* C in Fd-3m, S on C's site next to interstitial H, charge 0, spin 1/2, about Cs symmetry, nucleus: S with 1 H at 1.28 Å and 4 C at 1.71 to 1.78 Å, part of the defect and with the most spin: r²SCAN on HSE06 geometries (remark: the isotropic part lacks core polarization) ³³S hfcc a_iso 87.4 MHz, b(³³S) [A∥ = a + 2b] 25.5 MHz
* alpha-quartz SiO₂, Hf_{Si}-S_{O}, charge +3, spin 1/2, about C1 symmetry, nucleus: S with 1 O at 1.58 Å and 1 Si at 2.34 Å, part of the defect and with the most spin: PBEsol on HSE06 geometries (remark: the isotropic part lacks core polarization) ³³S hfcc a_iso 22.2 MHz, b(³³S) [A∥ = a + 2b] 73.5 MHz